DFT results

r²SCAN+rVV10 gives a-Si10C83N7 (at.%, mass density 3.096 g cm⁻³) (remark: a learned potential made the glass; the glass is under strong stress) a harmonic heat capacity (100 K) of 0.0935 J/(g K), a harmonic heat capacity (150 K) of 0.224 J/(g K), a harmonic heat capacity (200 K) of 0.377 J/(g K), a harmonic heat capacity (250 K) of 0.534 J/(g K), a harmonic heat capacity (300 K) of 0.684 J/(g K) and a harmonic heat capacity (400 K) of 0.944 J/(g K).